First-principles data

crystal, space group, system, functional, result
PdNi2Ge4, R-3m, +4.5% biaxial strain in the (0001) plane, r2SCAN+rVV10, "density of states within about 0.2 eV of the Fermi level 0.343 states/eV per atom; energy relative to the unstrained cell 47.21 meV/atom; mean in-plane stress, positive in tension 10.30 GPa"
ordered Ti0.5Hf0.5Ga0.5Al0.5, Pmmm, on the lattice of TiNbGaAl, rMS-RPBEl, density of states within about 0.2 eV of the Fermi level 0.636 states/eV per atom; mean Fermi velocity 4.936 10⁵ m/s
As1 Hf1 Nb1 P1, P63mc, -, LDA, density of states within about 0.2 eV of the Fermi level 0.438 states/eV per atom
Ga1 Y3, Pm-3m, -, LDA, density of states within about 0.2 eV of the Fermi level 1.164 states/eV per atom; mean Fermi velocity 3.003 10⁵ m/s
C1 Ga1 Nb1 Sc2, P4/mmm, -, HISS, density of states within about 0.2 eV of the Fermi level 0.411 states/eV per atom; shear modulus (Hill average) 106.1 GPa; Young's modulus (Hill average) 255.1 GPa; elastic constant C11 294.1 GPa; elastic constant C12 35.08 GPa; elastic constant C13 65.76 GPa
Ag1 Bi1 Mg1, P4/nmm, -, r2SCAN, density of states within about 0.2 eV of the Fermi level 0.144 states/eV per atom
Mo1 Ta5, P-3m1, -, PBEsol, density of states within about 0.2 eV of the Fermi level 1.113 states/eV per atom; shear modulus (Hill average) 70.27 GPa; Young's modulus (Hill average) 190.3 GPa; elastic constant C11 307.2 GPa; elastic constant C12 174.0 GPa; elastic constant C13 172.9 GPa
Ag1 Ni1 Pt1 W1, I-4m2, on the lattice of WRhPtNi, r2SCAN, density of states within about 0.2 eV of the Fermi level 0.762 states/eV per atom; mean Fermi velocity 2.855 10⁵ m/s; largest spin moment on one atom 0.000 μB; Drude plasma energy (mean over directions) 3.889 eV; Drude plasma energy (in the basal plane) 4.458 eV; Drude plasma energy (along c) 2.372 eV